At the r2SCAN level, Mg on C's site next to O on C's site in C (Fd-3m) (charge 0, C1 but nearly Cs symmetry, atom: the defect's O, with 2 C and 1 Mg as neighbours) (remark: the ground state's spin is unsure; a nearby empty level may soften the modes too much) shows a highest single-atom vibrational wavenumber with all other atoms frozen of 913 cm⁻¹, an Einstein wavenumber along the intermediate principal axis (all other atoms fixed) of 798 cm⁻¹ and an Einstein wavenumber along the softest principal axis (all other atoms fixed) of 565 cm⁻¹.
According to r2SCAN, O on S's site next to Ti on Mo's site in 2H-MoS2 (P63/mmc) (2H polytype, at the measured lattice, charge 0, Cs symmetry, atom: the defect's O, with 1 Ti and 2 Mo as neighbours) has a highest single-atom vibrational wavenumber with all other atoms frozen of 526 cm⁻¹, an Einstein wavenumber along the intermediate principal axis (all other atoms fixed) of 468 cm⁻¹ and an Einstein wavenumber along the softest principal axis (all other atoms fixed) of 457 cm⁻¹.
At the r2SCAN level, a nearest-neighbor Al_{Ge}–N_{Ge} pair in Ge (at the measured lattice, charge 0, C3v symmetry, atom: the defect's Al, with 1 N and 3 Ge as neighbours) shows a highest single-atom vibrational wavenumber with all other atoms frozen of 322 cm⁻¹, an Einstein wavenumber along the intermediate principal axis (all other atoms fixed) of 305 cm⁻¹ and an Einstein wavenumber along the softest principal axis (all other atoms fixed) of 305 cm⁻¹.
At the r2SCAN level, a nearest-neighbor C_{Al}–Cl_{O} pair in sapphire (Al2O3) (charge +1, C1 symmetry, atom: the defect's C, with 3 O as neighbours) shows a highest single-atom vibrational wavenumber with all other atoms frozen of 1002 cm⁻¹, an Einstein wavenumber along the intermediate principal axis (all other atoms fixed) of 863 cm⁻¹ and an Einstein wavenumber along the softest principal axis (all other atoms fixed) of 736 cm⁻¹.
At the r2SCAN level, a nearest-neighbor v_{O}–H_{i} pair in cuprite Cu2O (charge -1, C2v symmetry, atom: the defect's H, with 4 Cu as neighbours) shows a highest single-atom vibrational wavenumber with all other atoms frozen of 1207 cm⁻¹, an Einstein wavenumber along the intermediate principal axis (all other atoms fixed) of 988 cm⁻¹ and an Einstein wavenumber along the softest principal axis (all other atoms fixed) of 550 cm⁻¹.
At the r2SCAN level, a nearest-neighbor Si_{Zr}–Ta_{Zr} pair in monoclinic ZrO2 (charge +1, C1 symmetry, atom: the defect's Si, with 4 O as neighbours) shows a highest single-atom vibrational wavenumber with all other atoms frozen of 634 cm⁻¹, an Einstein wavenumber along the intermediate principal axis (all other atoms fixed) of 608 cm⁻¹ and an Einstein wavenumber along the softest principal axis (all other atoms fixed) of 508 cm⁻¹.
At the PBEsol at r2SCAN's lattice level, a nearest-neighbor Si_{Al}–v_{Al} pair in AlAs (charge -2, Cs symmetry, atom: the defect's Si, with 4 As as neighbours) shows a highest single-atom vibrational wavenumber in a 64-site cell with one k-point and all other atoms frozen of 346 cm⁻¹.
At the r2SCAN level, a nearest-neighbor N_{Se}–v_{Se} pair in ZnSe (charge +1, Cs symmetry, atom: the defect's N, with 4 Zn as neighbours) (remark: the structure may be metastable in r2SCAN) shows a highest single-atom vibrational wavenumber with all other atoms frozen of 581 cm⁻¹, an Einstein wavenumber along the intermediate principal axis (all other atoms fixed) of 533 cm⁻¹ and an Einstein wavenumber along the softest principal axis (all other atoms fixed) of 482 cm⁻¹.
At the r2SCAN level, Si on Al's site next to a vacancy of Al in rhombohedral LaAlO3 (R-3c) (charge -2, C1 symmetry, atom: the defect's Si, with 6 O as neighbours) shows a highest single-atom vibrational wavenumber with all other atoms frozen of 588 cm⁻¹, an Einstein wavenumber along the intermediate principal axis (all other atoms fixed) of 458 cm⁻¹ and an Einstein wavenumber along the softest principal axis (all other atoms fixed) of 456 cm⁻¹.
According to r2SCAN, Cl on C's site next to Ga on Si's site in 4H-SiC (P63mc) (4H polytype, charge -2, C1 symmetry, atom: the defect's Cl, with 3 Si and 1 Ga as neighbours) has a highest single-atom vibrational wavenumber with all other atoms frozen of 328 cm⁻¹, an Einstein wavenumber along the intermediate principal axis (all other atoms fixed) of 292 cm⁻¹ and an Einstein wavenumber along the softest principal axis (all other atoms fixed) of 236 cm⁻¹.
At the PBEsol at r2SCAN's lattice level, a nearest-neighbor B_{Al}–v_{Al} pair in AlN (charge 0, C1 symmetry, atom: the defect's B, with 4 N as neighbours) (remark: the ground state's spin is unsure) shows a highest single-atom vibrational wavenumber with all other atoms frozen of 722 cm⁻¹.
At the PBEsol at r2SCAN's lattice level, a nearest-neighbor Sb_{Ge}–Si_{Ge} pair in argutite (GeO2) (charge +1, C2v symmetry, atom: the defect's Si, with 6 O as neighbours) shows a highest single-atom vibrational wavenumber with all other atoms frozen of 590 cm⁻¹.